{"compound": "Zr5O3", "space_group": "I4/mmm", "method": "r2SCAN meta-GGA", "volume [Å³ per atom]": 15}
{"compound": "palmierite-type Sr3V2O8", "method": "r2SCAN meta-GGA", "shear modulus [GPa]": 39, "Young's modulus [GPa]": 102}
{"compound": "MnCo3Ni4B4", "space_group": "P-3m1", "method": "r2SCAN meta-GGA", "formation energy [eV per atom]": 0.0}
{"compound": "BiAl3Te6", "space_group": "P622", "method": "r²SCAN+rVV10", "volume [Å³ per atom]": 44}
{"compound": "Cs2Cu2Te7Se", "space_group": "P21", "method": "DD-r²SCANH with spin-orbit coupling", "theoretical band gap [eV]": 1.1}
{"compound": "Ba2CuSe3", "space_group": "P4/nmm", "method": "r2SCAN meta-GGA", "volume [Å³ per atom]": 29}
{"compound": "MgReN3", "space_group": "Cmme", "method": "r2SCAN meta-GGA", "shear modulus [GPa]": 24, "Young's modulus [GPa]": 66}
{"compound": "Nb3Mn3ZnSi2", "space_group": "P-62c", "method": "r2SCAN meta-GGA", "bulk modulus [GPa]": 154}